First-principles data

WC run on CoFe₆MnB₄ (No. 35), Va_{Fe}× defect (next to 4 B, 10 Fe and 1 Mn), 36 atoms per supercell finished: N(E) within ~0.4 eV of EF = 0.779 states/eV per atom, spin polarization P close to the Fermi level = -15.47 %, net μ_spin per cell = 42.66 Bohr magnetons, largest atomic spin magnetic moment = 2.466 Bohr magnetons
HSE03 run on Al₂CuNi (No. 8) finished: N(E) within ~0.4 eV of EF = 0.374 states/eV per atom
DFT (PBEsol) run on GaZnMg₆ (No. 139) (remark: doubtful) finished: N(E) within ~0.4 eV of EF = 0.374 states/eV per atom
HSEsol run on Pd₄PtSe₈ (No. 166), Va_{Pt}× defect, 52 atoms per supercell (remark: doubtful) finished: N(E) within ~0.4 eV of EF = 0.241 states/eV per atom
r2SCAN meta-GGA run on CdCu₂Yb₅ (No. 69), Ta_{Yb} defect (3-fold site), substitution level 1/20 (remark: doubtful) finished: N(E) within ~0.4 eV of EF = 0.650 states/eV per atom
TASK run on NbMo₂VS₈ (No. 8), neutral vanadium on the molybdenum site (site 1 of 2), 24 atoms per supercell finished: N(E) within ~0.4 eV of EF = 0.354 states/eV per atom, spin polarization P close to the Fermi level = -19.58 %, net μ_spin per cell = 3.125 Bohr magnetons, largest atomic spin magnetic moment = 1.212 Bohr magnetons
DFT (PBEsol) run on Sn₅Cu₆Au (No. 6) finished: N(E) within ~0.4 eV of EF = 0.363 states/eV per atom
HSE06 hybrid DFT run on Zr2TiPd5 (I4/mmm) finished: N(E) within ~0.4 eV of EF = 0.454 states/eV per atom
HSEsol run on Ti2SnN (P63/mmc) finished: N(E) within ~0.4 eV of EF = 0.470 states/eV per atom
DFT (PBEsol) run on In₂Ag (No. 225), Nᵢ× defect, 24 atoms per supercell finished: N(E) within ~0.4 eV of EF = 0.367 states/eV per atom
DFT (PBEsol) run on L12 Rh₃Ta, Re_{Ta} defect, substitution level 1/8 finished: N(E) within ~0.4 eV of EF = 0.608 states/eV per atom
HSE06 hybrid DFT run on GaPdEr (No. 62) finished: N(E) within ~0.4 eV of EF = 0.421 states/eV per atom, spin polarization P close to the Fermi level = 4.79 %, largest atomic spin magnetic moment = 3.028 Bohr magnetons